Computed values

Crystal  Space group  Method  Remark  Enthalpy of mixing ΔH_mix from the P-6m2 end members BaCaAs2 and BaCaP2 [meV per atom]
Ba3Ca3As4P2  #155  optB88-vdW  doubtful: it includes the strain energy of another functional's geometry  8.298